Computed values

| compound | symmetry | theory | result |
|---|---|---|---|
| monoclinic Na₅EuTaP₄ | Cc | DFT-r2SCAN | electron density of states mass 0.57 m_e; effective density of conduction states at 300 K 1.1e+19 per cm³; distance to the next conduction band of its spin 0.62 eV; distance to the conduction bottom of the other spin 0.26 eV; hole density of states mass 18 m_e; effective density of valence states at 300 K 1.9e+21 per cm³ |
| cubic K₂PaOsO₆ | Fm3̄m | DFT-r2SCAN | electron density of states mass 2.3 m_e; effective density of conduction states at 300 K 8.6e+19 per cm³; distance to the next conduction band of its spin 0.44 eV; hole mass 1.2 m_e; hole density of states mass 2.5 m_e; effective density of valence states at 300 K 1e+20 per cm³ |
| Ba6Bi3Sb | P21/c | r²SCAN+rVV10 | electron density of states mass 0.19 m_e; effective density of conduction states at 300 K 2.2e+18 per cm³; distance to the next conduction band 0.54 eV; hole mass 3.7 m_e; hole density of states mass 5.0 m_e; effective density of valence states at 300 K 2.8e+20 per cm³ |
| monoclinic BaCaB₂O₅ | P2₁/c | DFT-r2SCAN | electron density of states mass 0.52 m_e; effective density of conduction states at 300 K 9.3e+18 per cm³; distance to the next conduction band 0.15 eV; hole mass 7.4 m_e; hole density of states mass 9.2 m_e; effective density of valence states at 300 K 7e+20 per cm³ |
| monoclinic Ca₂CeZrN₄ | P2/m | DFT-r2SCAN | electron density of states mass 0.78 m_e; effective density of conduction states at 300 K 1.7e+19 per cm³; distance to the next conduction band 0.00 eV; hole mass 0.69 m_e; hole density of states mass 0.75 m_e; effective density of valence states at 300 K 1.6e+19 per cm³ |
| monoclinic CaCuCl₃ | C2/c | r²SCAN+rVV10 | electron density of states mass 0.63 m_e; effective density of conduction states at 300 K 1.2e+19 per cm³; distance to the next conduction band 0.84 eV; hole mass 5.9 m_e; hole density of states mass 12 m_e; effective density of valence states at 300 K 1e+21 per cm³ |
| monoclinic Li₂PbO₃ | C2/c | DFT-r2SCAN | electron density of states mass 0.41 m_e; effective density of conduction states at 300 K 6.5e+18 per cm³; distance to the next conduction band 1.03 eV; hole mass 2.9 m_e; hole density of states mass 14 m_e; effective density of valence states at 300 K 1.3e+21 per cm³ |
| monoclinic CsSrZnCl₅ | C2/c | r²SCAN+rVV10 | electron density of states mass 0.47 m_e; effective density of conduction states at 300 K 8.2e+18 per cm³; distance to the next conduction band 0.98 eV; hole mass 5.7 m_e; hole density of states mass 5.3 m_e; effective density of valence states at 300 K 3.1e+20 per cm³ |
| rhombohedral CaSiF₆ | R3̄ | DFT-r2SCAN | electron density of states mass 0.59 m_e; effective density of conduction states at 300 K 1.1e+19 per cm³; distance to the next conduction band 1.45 eV; hole mass 45 m_e; hole density of states mass 50 m_e; effective density of valence states at 300 K 8.8e+21 per cm³ |
| orthorhombic Sr₂PN₃ | Cmce | DFT-r2SCAN | electron density of states mass 0.59 m_e; effective density of conduction states at 300 K 1.1e+19 per cm³; distance to the next conduction band 0.14 eV; hole mass 1.2 m_e; hole density of states mass 1.4 m_e; effective density of valence states at 300 K 3.9e+19 per cm³ |
| tetragonal LiMnInF₆ | P4₂nm | r²SCAN+U | electron density of states mass 0.36 m_e; effective density of conduction states at 300 K 5.5e+18 per cm³; distance to the next conduction band of its spin 1.29 eV; distance to the conduction bottom of the other spin 0.31 eV; hole mass 4.0 m_e; hole density of states mass 15 m_e |
| monoclinic LaTaO₄ | P2/c | DFT-r2SCAN | electron density of states mass 2.9 m_e; effective density of conduction states at 300 K 1.2e+20 per cm³; distance to the next conduction band 0.00 eV; hole mass 2.1 m_e; hole density of states mass 2.3 m_e; effective density of valence states at 300 K 8.5e+19 per cm³ |
| orthorhombic Cr₅O₁₂ | Pbcn | r²SCAN+U | electron density of states mass 7.2 m_e; effective density of conduction states at 300 K 4.8e+20 per cm³; distance to the next conduction band of its spin 0.00 eV; hole mass 24 m_e; hole density of states mass 12 m_e; effective density of valence states at 300 K 1.1e+21 per cm³ |
| orthorhombic K₂BaCdBiSb | Pmc2₁ | r²SCAN+rVV10 | electron density of states mass 0.083 m_e; effective density of conduction states at 300 K 6e+17 per cm³; distance to the next conduction band 0.92 eV; hole mass 0.68 m_e; hole density of states mass 1.7 m_e; effective density of valence states at 300 K 5.3e+19 per cm³ |
| orthorhombic CaYCuSe₂S | Cmcm | DFT-r2SCAN | electron density of states mass 0.75 m_e; effective density of conduction states at 300 K 1.6e+19 per cm³; distance to the next conduction band 0.37 eV; hole mass 1.0 m_e; hole density of states mass 1.1 m_e; effective density of valence states at 300 K 2.8e+19 per cm³ |
| Cs3HgZn2F9 | P-3m1 | DFT-r2SCAN | electron density of states mass 0.50 m_e; effective density of conduction states at 300 K 9e+18 per cm³; distance to the next conduction band 3.48 eV; hole mass 1.2 m_e; hole density of states mass 7.6 m_e; effective density of valence states at 300 K 5.2e+20 per cm³ |
| monoclinic Nd(NO₃)(SO₄)·3H₂O | P2₁/m | r²SCAN+rVV10 | electron density of states mass 6.9 m_e; effective density of conduction states at 300 K 4.6e+20 per cm³; distance to the next conduction band 0.14 eV; hole mass 8.5 m_e; hole density of states mass 10 m_e; effective density of valence states at 300 K 8.2e+20 per cm³ |
| trigonal ordered Cs₁.₅RbK₀.₅As | P3m1 | r²SCAN+rVV10 | electron density of states mass 0.19 m_e; effective density of conduction states at 300 K 2e+18 per cm³; distance to the next conduction band 1.77 eV; hole mass 2.4 m_e; hole density of states mass 4.4 m_e; effective density of valence states at 300 K 2.3e+20 per cm³ |
| monoclinic Tl₃TmBi₂Te₆ | C2/m | r²SCAN+rVV10 | electron density of states mass 0.42 m_e; effective density of conduction states at 300 K 6.8e+18 per cm³; distance to the next conduction band 0.20 eV; hole mass 0.60 m_e; hole density of states mass 1.0 m_e; effective density of valence states at 300 K 2.5e+19 per cm³ |
| monoclinic CoAu₂InO₆ | C2/c | r²SCAN+U | electron density of states mass 2.4 m_e; effective density of conduction states at 300 K 9.2e+19 per cm³; distance to the next conduction band 0.20 eV; hole mass 2.3 m_e; hole density of states mass 4.2 m_e; effective density of valence states at 300 K 2.2e+20 per cm³ |
| C6H20N2O8P2 | P21/c | r²SCAN+rVV10 | electron density of states mass 1.9 m_e; effective density of conduction states at 300 K 6.4e+19 per cm³; distance to the next conduction band 0.07 eV; hole mass 7.5 m_e; hole density of states mass 12 m_e; effective density of valence states at 300 K 9.9e+20 per cm³ |
| monoclinic CaLaCuGaO₅ | Cm | DFT-r2SCAN | electron density of states mass 2.9 m_e; effective density of conduction states at 300 K 1.3e+20 per cm³; distance to the next conduction band of its spin 2.82 eV; hole mass 0.65 m_e; hole density of states mass 1.9 m_e; effective density of valence states at 300 K 6.5e+19 per cm³ |
| trigonal Cs₂LuScS₄ | P3̄m1 | r²SCAN+rVV10 | electron density of states mass 1.5 m_e; effective density of conduction states at 300 K 4.6e+19 per cm³; distance to the next conduction band 0.42 eV; hole mass 1.0 m_e; hole density of states mass 2.4 m_e; effective density of valence states at 300 K 9.5e+19 per cm³ |
| RbPb2LaCl8 | Pmmm | r²SCAN+rVV10 | electron density of states mass 0.55 m_e; effective density of conduction states at 300 K 1e+19 per cm³; distance to the next conduction band 0.29 eV; hole mass 1.8 m_e; hole density of states mass 2.0 m_e; effective density of valence states at 300 K 7.1e+19 per cm³ |